Formula; Theory; Remark; Rate constant k(25 °C) per path for descent of the step by the exchange mechanism [s⁻¹]; Rate constant k(100 °C) per path for descent of the step by the exchange mechanism [s⁻¹]; Rate constant k(250 °C) per path for descent of the step by the exchange mechanism [s⁻¹]; Rate constant k(400 °C) per path for descent of the step by the exchange mechanism [s⁻¹]
single adatom of Zn at a step of type A (square microfacet) on Ag(111); transition-state theory on RPBE with r²SCAN+rVV10's prefactor; "the same calculation in r2SCAN+rVV10 missed its lab check on barriers; the prefactor is assumed, and may be tenfold off"; 9.4e+08; 4.2e+09; 2.3e+10; 5.8e+10